DFT results

ωB97M-V/SMD//B3LYP-D4 gives the oxidation of the Ge-Si bond in the SiGe cluster model GeH(SiH3)2-SiH3 by aqueous peracetic acid (one-step oxidation, [etchant] = 1 M, 3 extra explicit H2O) (remark: this method missed its lab check) an electronic energy of the transition state relative to the separated reactants (Ge-O forms, Si-O forms, Ge-Si breaks, O-O breaks and 4 H transfers) of 56.0 kJ/mol.